DFT results

formula & space group & case & theory & remark & result \\
\hline
monoclinic Pt$_{6}$NiCoSi$_{8}$ & Cm & - & r²SCAN & - & mean atomic volume 14.2 A^3/atom \\
trigonal Al$_{2}$Ga$_{3}$InN$_{6}$ & P3m1 & neutral vacant Ga site (Vac$_{\mathrm{Ga}}$) (site 1 of 3), supercell size: 36 atoms & PBEsol & doubtful: the moment doesn't fit the electron count, so bands are partly filled on this k-mesh & total magnetic moment per cell 2.113 μ_B; largest on-site spin moment 0.501 μ_B \\
monoclinic Sn$_{2}$TiS$_{6}$ & C2/m & freestanding sheet, 2-layer stack & r2SCAN+D3(BJ) & - & ionization energy 6.73 eV \\
monoclinic BiAs$_{3}$Sb$_{4}$Se$_{6}$Te$_{6}$ & Pm & - & PBE+D3(BJ) & - & ΔE$_{f}$ -0.15 eV atom⁻¹ \\
orthorhombic VTaO$_{5}$ & Pmn2$_{1}$ & (100) facet, 9.4 Å thick film & PBE & - & ionization energy 6.55 eV \\
trigonal ordered Ge$_{0.25}$Sn$_{0.75}$O$_{2}$ & P3 & - & PBE & - & ΔE$_{f}$ -1.36 eV atom⁻¹ \\
Cd6S5Se & Cm & - & PET-OMat-S (machine-learned potential) & - & ΔE$_{f}$ -0.64 eV atom⁻¹ \\
ScAlN2 & R3m & (11-20) surface, 8.2 Å film & r²SCAN & - & ionization energy 4.28 eV \\
CsCl-type HgMn & Pm-3m & neutral antisite Hg on the Mn sublattice (Hg$_{\mathrm{Mn}}$), 32-site supercell, μ_Mn at the Mn-rich limit & PBE & - & formation energy E$_{f}$ -0.03 eV \\
In3GaN4 & P-43m & - & PBE & - & mean atomic volume 14.9 A^3/atom \\
tetragonal WO$_{3}$ & P4/mmm & neutral vacant W site (Vac$_{\mathrm{W}}$), 32-atom simulation cell, +2% equibiaxial strain parallel to (001) & PBEsol & - & total magnetic moment per cell 5.92 μ_B; largest on-site spin moment 0.657 μ_B \\
orthorhombic Ta$_{2}$HfSi$_{6}$ & C222 & neutral antisite Ta on the Hf sublattice (Ta$_{\mathrm{Hf}}$), supercell size: 36 atoms & PBEsol & - & mean density of states in a window of roughly ±0.4 eV centred on E$_{F}$ 0.265 states/eV per atom \\
tetragonal NbK$_{3}$O$_{8}$ & I-42m & K-site Ca (Ca$_{\mathrm{K}}$) (12-fold site), with 16.7% calcium & r²SCAN & - & total magnetic moment per cell 1 μ_B; largest on-site spin moment 0.257 μ_B \\
monoclinic Ni$_{2}$BaAs$_{2}$ & C2/m & (001) facet, 11.8 Å thick film & PBE & - & surface energy σ 0.60 J m-2 \\
In3Al2As2Sb3 & R3m & (11-20) surface, 4.4 Å film & PBE & - & ionization energy 5.09 eV \\
rhombohedral GaSc$_{3}$O$_{6}$ & R3 & - & PBEsol & - & static ε$_{r}$ 19.4 \\